Computed values

We ran r2SCAN on nickel palladium germanide (Ni2PdGe4) in R-3m, no. 166 and found that its L* (CIELAB colour) is 79, its redness (a*) is 1, its CIELAB b* (+ yellow, − blue) is -3 and its C* (CIELAB color) is 3.

When Zr4Ag5 intermetallic in I4/mmm, no. 139 is calculated with r2SCAN, the L* (CIELAB colour) is 81, the redness (a*) is -3, the CIELAB b* (+ yellow, − blue) is 1 and the C* (CIELAB color) is 3.

When MgNi4Al3 intermetallic in R-3m, no. 166 is calculated with r2SCAN, the L* (CIELAB colour) is 69, the redness (a*) is 7, the CIELAB b* (+ yellow, − blue) is -9 and the C* (CIELAB color) is 11.

We ran r2SCAN on Sc6SbSe2S3 in C2/m, no. 12 and found that its L* (CIELAB colour) is 65, its redness (a*) is 5, its CIELAB b* (+ yellow, − blue) is 10 and its C* (CIELAB color) is 12.

When titanium gold carbide (Ti4AuC3) in P63/mmc, no. 194 is calculated with r2SCAN, the L* (CIELAB colour) is 74, the redness (a*) is 8, the CIELAB b* (+ yellow, − blue) is 0.00 and the C* (CIELAB color) is 8.

We ran r2SCAN on Ca2Ir3ZnAl4 in P-4m2 and found that its L* (CIELAB colour) is 82, its redness (a*) is 4, its CIELAB b* (+ yellow, − blue) is 5 and its C* (CIELAB color) is 6.

We ran r2SCAN on Ti8C3O3N in R-3m and found that its L* (CIELAB colour) is 79, its redness (a*) is -3, its CIELAB b* (+ yellow, − blue) is 10 and its C* (CIELAB color) is 10.

We ran r2SCAN on calcium magnesium nickel germanide (Ca2MgNi3Ge4) in P-4m2, no. 115 and found that its L* (CIELAB colour) is 77, its redness (a*) is 1, its CIELAB b* (+ yellow, − blue) is 19 and its C* (CIELAB color) is 19.